Simulation summary

Calculations on monoclinic Ca₃Ga₄Al₇ in C2/m with DFT-r2SCAN yield a net magnetic moment of 0.00 μB/atom.

Calculations on KNiO2 in P212121 with r²SCAN+U yield a formation energy of -1.20 eV/atom.

With DFT-r2SCAN, we obtain for rhombohedral Cr₃Re₂C₄ in R3m a shear modulus of 257 GPa and a Young's modulus of 626 GPa.

With DFT-r2SCAN, we obtain for half-Heusler MnIrSb a volume of 19.1 Å³/atom.

Calculations on K3CuO2 in P41212 (temperature: 300) with Boltzmann equation in r²SCAN+U yield a mean lattice thermal conductivity in r2SCAN+U at 300 K of 0.88 W/(m K), a lattice thermal conductivity in its worst direction at 300 K by the Boltzmann equation in r2SCAN+U of 0.72 W/(m K), a ratio of the best direction's lattice thermal conductivity to the worst's at 300 K by the Boltzmann equation in r2SCAN+U of 1.35, a mean width of the phonons, as a share of their frequency, at 300 K by the Boltzmann equation in r2SCAN+U of 6.40 % and a share of the lattice thermal conductivity that is tunnelling between modes at 300 K by the Boltzmann equation in r2SCAN+U of 54.00 %.

Calculations on tetragonal CoRuSi₃ in P4̄c2 with DFT-r2SCAN yield a density of 6.26 g/cm³, an energy above competing phases of 201 meV/atom, a cohesive energy of 5.34 eV/atom and a states at Fermi level of 0.45 per eV per atom.

Calculations on ZrSnO4 in Cmmm (temperature: 300, mass of: Sn, mass: 28.0) with Boltzmann equation in r²SCAN, with Sn's mass set to 28 yield a mean lattice thermal conductivity at 300 K by the Boltzmann equation in r2SCAN, with one element's mass changed of 31.48 W/(m K), a lattice thermal conductivity in its best direction at 300 K by the Boltzmann equation in r2SCAN, with one element's mass changed of 45.76 W/(m K), a lattice thermal conductivity in its worst direction at 300 K by the Boltzmann equation in r2SCAN, with one element's mass changed of 22.81 W/(m K), a ratio of the best direction's lattice thermal conductivity to the worst's at 300 K by the Boltzmann equation in r2SCAN, with one element's mass changed of 2.01, a mean lattice thermal conductivity with one isotope of each element at 300 K by the Boltzmann equation in r2SCAN, with one element's mass changed of 32.31 W/(m K) and a mean width of the phonons, as a share of their frequency, at 300 K by the Boltzmann equation in r2SCAN, with one element's mass changed of 1.08 %.

Calculations on the (100) tetragonal ordered Be₂PdSe₂.₅S₀.₅ surface in P4̄m2 with DFT-r2SCAN yield a surface energy of 0.69 J/m2.

Calculations on the (010) orthorhombic Ac₂Te₃S₂ surface in Cmcm with DFT-r2SCAN yield a surface energy of 0.05 J/m2.

Calculations on triclinic Fe₉O₁₀ in P1̄ with r²SCAN+U yield a formation energy of -1.48 eV/atom.

Calculations on tetragonal Pd₂Zn in I4/mmm (spin-orbit: if heavy) with DFT-r2SCAN yield a resistivity at 300 K of a square wire 8 nm wide in r2SCAN, with any correction for spin-orbit coupling of 12.9 μΩ cm.

Calculations on In2SiCl6 in Fm-3m with r²SCAN+rVV10 yield a volume of 24.3 Å³/atom.

Calculations on trigonal Al₃₅Si₂Sb₃₅ in P31m with r²SCAN+rVV10 yield a formation energy of -0.20 eV/atom.

With DFT-r2SCAN, we obtain for hexagonal Ni₂Si₃ in P6₃/mmc a phonon-limited resistivity at 300 K along the best direction of 8.25 μΩ cm.

With DFT-r2SCAN, we obtain for orthorhombic NaSb in Pnma a formation energy of -0.41 eV/atom. Measurements on NaSb (monoclinic, P21/c) find a formation enthalpy of -15.8 kcal/mol (298 K).

Calculations on tetragonal AlP (aluminium phosphide) in P4₂/mnm with G0W0@r²SCAN yield a computed least direct gap by G0W0 with spin-orbit coupling of 2.96 eV and a computed excess of the least direct gap over the band gap by G0W0 with spin-orbit coupling of 0.07 eV.

Calculations on the (101) surface of bismuthinite (Bi2S3) in Pnma with r²SCAN+rVV10 yield a surface energy of 0.36 J/m2.

With r²SCAN+rVV10, harmonic, we obtain for tetragonal MgBe₄Se₅ in I4̄ (element: Mg) a lowest optical phonon at Γ (negative if imaginary) by r2SCAN of 119 cm⁻¹, a highest phonon at Γ without the LO shift by r2SCAN of 535 cm⁻¹, a lowest phonon among the waves that double the cell (negative if imaginary) by r2SCAN of 74 cm⁻¹, a most imaginary phonon (negative, or 0 if there is none) by r2SCAN of 0 cm⁻¹, a top of the phonon spectrum by r2SCAN of 571 cm⁻¹ and a mean phonon frequency by r2SCAN of 293 cm⁻¹.

Calculations on orthorhombic V₂IClF₄ in Pmma with r²SCAN+U+rVV10 yield a volume of 19.0 Å³/atom.

With the Bethe-Salpeter equation (on r²SCAN's bands), we obtain for hexagonal CdCN₂ (cadmium cyanamide) in P6₃/mmc a binding energy of the lowest singlet exciton by the Bethe-Salpeter equation of 0.438 eV, a separation of the lowest singlet from the first that isn't dark of 157 meV and a height of the lowest singlet exciton above the lowest triplet of 42.2 meV.

With Boltzmann equation in r²SCAN, with W's mass set to 96, we obtain for monoclinic MgWMoN₄ in P2/m (temperature: 300, mass of: W, mass: 96.0) a share of the lattice thermal conductivity that is tunnelling between modes at 300 K by the Boltzmann equation in r2SCAN, with one element's mass changed of 0.40 %, a share of the heat-carrying phonons' scattering that is by four-phonon collisions at 300 K by the Boltzmann equation in r2SCAN, with one element's mass changed of 1.5 %, a free path beyond which half of the heat is carried at 300 K by the Boltzmann equation in r2SCAN, with one element's mass changed of 128.6 nm, a lattice thermal conductivity along a at 300 K by the Boltzmann equation in r2SCAN, with one element's mass changed of 89.24 W/(m K), a lattice thermal conductivity along b at 300 K by the Boltzmann equation in r2SCAN, with one element's mass changed of 97.35 W/(m K) and a lattice thermal conductivity along c at 300 K by the Boltzmann equation in r2SCAN, with one element's mass changed of 39.64 W/(m K).

Calculations on rhombohedral Li₂PdSi in R3̄m with DFT-r2SCAN yield a net magnetic moment of 0.00 μB/atom.

With DFT-r2SCAN, we obtain for the (111) monoclinic Y₂B₅ surface in P2₁/c a work function of 2.72 eV.

With DFT-PBEsol, we obtain for the (123̄8) rhombohedral TiWRe₂ surface in R3̄m a work function of 4.24 eV.